Calculated properties

formula	symmetry	functional	result
Y2Se2S	Immm, No. 71	HSE	theoretical direct gap E_g^dir 2.33 eV; theoretical band gap in the presence of spin-orbit coupling 1.78 eV
AgMg2AlSe4	I-42m	HSE	theoretical direct gap E_g^dir 2.95 eV